Calculated properties

Task: estimate the r²SCAN+rVV10 result for a (0001) slab of NaC$_6$ (R$\bar{3}$m) (different surface termination).
Answer: specific surface energy 0.4 J m⁻²

Task: estimate the r2SCAN meta-GGA result for a (100) slab of BaCu$_4$Al (Cmmm).
Answer: specific surface energy 0.8 J m⁻²

Task: estimate the DFT (PBE) result for a (100) slab of BaAl$_4$ (I4/mmm).
Answer: specific surface energy 0.8 J m⁻²

Q: What does r2SCAN meta-GGA give for the (311) surface of Cu (Fm-3m)?
A: The specific surface energy is 1.8 J m⁻².
Measurements on Cu (Fm-3m) find a mean surface energy of 1.73 J/m².

Q: What does r²SCAN+rVV10 give for the (105) surface of ThNi2Ge2 (I4/mmm) (no spin)?
A: The specific surface energy is 1.6 J m⁻².

Q: What does r2SCAN meta-GGA give for the (10-11) surface of AcGaSi (P-6m2)?
A: The specific surface energy is 0.8 J m⁻².

Task: estimate the DFT (PBE) result for the (101) surface of CsNi2S2 (I4/mmm).
Answer: specific surface energy 0.2 J m⁻²

Task: estimate the r2SCAN meta-GGA result for a (001) slab of RbIr$_2$As$_2$ (I4/mmm).
Answer: specific surface energy 0.3 J m⁻²

Q: What does r²SCAN+rVV10 give for a (101) slab of LaIrSb (Pnma)?
A: The specific surface energy is 1.1 J m⁻².

Q: What does r²SCAN+rVV10 give for a (0001) slab of rhombohedral CaC$_6$ (different surface termination)?
A: The specific surface energy is 0.8 J m⁻².

Q: What does r2SCAN meta-GGA give for a (001) slab of SrIr$_2$Si$_2$ (I4/mmm)?
A: The specific surface energy is 1.1 J m⁻².

Q: What does DFT (PBE) give for a (10$\bar{1}$2) slab of hexagonal close-packed elemental lead?
A: The specific surface energy is 0.3 J m⁻².
Experiment gives Pb (Fm-3m) a mean surface energy of 0.56 J/m² (generally measured just below the melting point).

Task: estimate the r2SCAN meta-GGA result for a (001) slab of AcRhGe (P4/nmm).
Answer: specific surface energy 0.4 J m⁻²

Q: What does DFT (PBE) give for the (010) surface of CaBi2 (Cmcm)?
A: The specific surface energy is 0.4 J m⁻².

Task: estimate the r2SCAN meta-GGA result for a (110) slab of half-Heusler yttrium palladium bismuthide (F$\bar{4}$3m).
Answer: specific surface energy 1.1 J m⁻²

Task: estimate the r2SCAN meta-GGA result for a (011) slab of RhOF (P2$_1$/c).
Answer: specific surface energy 1.1 J m⁻²